Calculated properties

According to r2SCAN+U+rVV10, RbCdVCl$_{6}$ in C2 has a distance to the next valence band of its spin of 0.00 eV. According to r2SCAN+U+rVV10, MnSnGe$_{2}$Br$_{8}$ in P$\bar{1}$ has a distance to the next valence band of its spin of 0.32 eV. According to r2SCAN+rVV10, Tl$_{2}$PbAuBr$_{6}$ in P$\bar{1}$ has a distance to the next valence band of its spin of 0.49 eV. According to r2SCAN meta-GGA, AgPd(CO3)2 in P-1 has a distance to the next valence band of its spin of 0.25 eV. According to r2SCAN+U+rVV10, K$_{3}$MnCl$_{7}$ in P4/mbm has a distance to the next valence band of its spin of 0.00 eV. According to r2SCAN+U, BaMnO$_{2}$Br in Cmcm has a distance to the next valence band of its spin of 0.08 eV. According to r2SCAN+U, Ca$_{3}$Ge$_{3}$Mo$_{2}$O$_{12}$ in Ia$\bar{3}$d has a distance to the next valence band of its spin of 0.00 eV. At the r2SCAN meta-GGA level, CsEuW$_{2}$O$_{8}$ in C2/c shows a distance to the next valence band of its spin of 0.04 eV.